formula & symmetry & functional & E$_f$ [eV/atom] & experiment \\
\hline
ordered Li$_4$Al$_3$Ti$_3$Ta$_{0.5}$Nb$_{4.5}$O$_{25}$ & No. 1 & r2SCAN & -2.95 & - \\
BiMg$_3$N & No. 194 & r2SCAN & -0.64 & - \\
NO2F & Cmcm & r2SCAN+rVV10 & -0.53 & - \\
BiSbTeSe$_2$ & No. 160 & r2SCAN & -0.26 & - \\
OsRuRe$_8$ & No. 5 & r2SCAN & -0.06 & - \\
Al$_5$Sc$_2$Li & No. 139 & r2SCAN+rVV10 & -0.41 & - \\
YScSiO5 & C2/c & HSE06 & -3.49 & - \\
SnCoY & No. 189 & r2SCAN & -0.43 & - \\
NO$_3$CBF$_4$ & No. 8 & r2SCAN+rVV10 & -1.83 & - \\
NbF3 & Pm-3m & r2SCAN & -2.95 & - \\
Nb$_4$TaNi$_4$Sb$_3$O$_{24}$ & No. 2 & r2SCAN+U & -2.27 & - \\
DyKTe2 & R-3m & r2SCAN+rVV10 & -1.66 & - \\
CuAs2Te2 & R-3m & rev-vdW-DF2 & 0.02 & - \\
Pd$_5$Cu$_4$La$_9$O$_{18}$ & No. 123 & r2SCAN & -2.21 & - \\
Mn$_3$Li$_3$Ge$_2$ & No. 115 & r2SCAN & -0.25 & - \\
PbTi3O7 & I-4m2 & r2SCANh & -2.93 & - \\
Pb$_2$Ag$_2$Te$_2$S & No. 166 & r2SCAN+rVV10 & -0.34 & - \\
AlGaSiO$_4$ & No. 33 & r2SCAN & -2.61 & - \\
BaNaBr$_3$ & No. 62 & r2SCAN & -2.23 & - \\
Ti$_5$Al$_2$N$_3$ & No. 166 & r2SCAN & -1.42 & - \\
CoFeP$_2$ & No. 14 & r2SCAN & -0.49 & - \\
Nd2Zr3O9 & P-1 & r2SCAN & -3.75 & - \\
LiBC & No. 160 & r2SCAN & -0.40 & - \\
α-AlNaO$_2$ & No. 166 & r2SCAN & -2.81 & AlNaO2 (Pna21): formation enthalpy -2.96 eV/atom (298 K) \\
WMgC$_2$ & No. 122 & HSE06 & 0.42 & - \\
In$_2$PdRhMg$_2$ & No. 115 & r2SCAN & -0.52 & - \\
Ba3V2O8 & R-3m & r2SCAN+U & -3.08 & - \\
YLa$_2$ & No. 193 & PBEsol & 0.03 & - \\
Ni$_2$BiYO$_7$ & No. 74 & r2SCAN+U & -1.57 & - \\
CsScP2Se6 & P312 & r2SCAN+rVV10 & -0.87 & - \\
SnAlGaNaAs$_3$ & No. 160 & r2SCAN & -0.46 & - \\
Al$_3$Ga$_3$Zn & No. 146 & r2SCAN & 0.09 & - \\